DFT results

At the r2SCAN level, orthorhombic Hf2SiGe (space group Pmmm, no. 47) (remark: doubtful) shows a mean magnitude of the group velocity on the Fermi surface of 5.356 10⁵ m/s. At the PBE level, alpha-MnTe shows a mean magnitude of the group velocity on the Fermi surface of 2.919 10⁵ m/s and a largest atomic spin magnetic moment of 3.858 μ_B. As measured, MnTe (P63/mmc) has an ordered moment of 5 μB (NiAs type, for Mn).